Computed values

When SiSe2 (phase not stated) is measured, the density is 3.665 g/cm³. When silicon diselenide (P3121, no. 152) is calculated with PBEsol, the lattice constant a is 5.978 Å, the lattice constant c is 7.204 Å, the density is 4.156 g/cm³, the mean distance to the nearest neighbour is 2.303 Å and the mean distance from Si to its 4 nearest neighbours is 2.305 Å. When As1 In2 Sb1 (P3m1, no. 156) is calculated with r2SCAN, the lattice constant a is 4.469 Å, the lattice constant c is 7.363 Å, the density is 5.558 g/cm³, the mean distance to the nearest neighbour is 2.700 Å and the shortest distance between two atoms is 2.654 Å. We ran LDA on a two-dimensional (2D) nanosheet of Ga1 In1 N1 Sb1 (Cm, no. 8) (thickness 1 layer) (remark: doubtful) and found that its density of states within about 0.2 eV of the Fermi level is 0.215 states/eV per atom. We ran r2SCAN+SOC on a substitutional bromine impurity at the sulfur site in zinc blende ZnS (F-43m, no. 216) (1/16 substitution) (remark: doubtful) and found that its substitution energy is 2.39 eV. When a two-dimensional (2D) nanosheet of Sb2 Sn1 Te4 is calculated with PBE, the electron affinity is 4.33 eV. When neutral antisite tin on the zirconium sublattice (site 2 of 2) in C2 Ca3 Sn2 Zr3 (P-4m2, no. 115) (30-atom supercell, referenced to the pure elements) is calculated with PET-OMat-S (machine-learned potential), the formation energy is 1.84 eV. We ran PBEsol on C2 Si1 W1 (P3m1, no. 156) and found that its lattice constant a is 3.093 Å and its lattice constant c is 11.08 Å. When the (11-20) surface of MgBC (P-6m2) (10.0 Å film) is calculated with PW91, the density of states within about 0.2 eV of the Fermi level is 0.194 states/eV per atom. When the (110) surface of β-HgS (F-43m) (6.2 Å film) is calculated with PBEsol, the surface energy is 0.27 J/m². When a substitutional nickel impurity at the aluminum site in Al2 Rh1 (Fm-3m, no. 225) (1/16 substitution) is calculated with MACE-MPA-0 (machine-learned potential), the substitution energy is 1.46 eV. When neutral antisite bismuth on the antimony sublattice (site 1 of 2) in Bi2 Sb2 Se3 Te3 (Cm, no. 8) (supercell of 30 atoms) is calculated with PBE+D3(BJ), the computed widest gap near the Fermi level is 0.243 eV and the computed gap between filled and empty levels is 0.243 eV. We ran PBE+D3(BJ) on neutral interstitial sulfur in Pt2 S1 Se3 (P-3m1, no. 164) (supercell of 36 atoms) and found that its density of states within about 0.4 eV of the Fermi level is 0.238 states/eV per atom.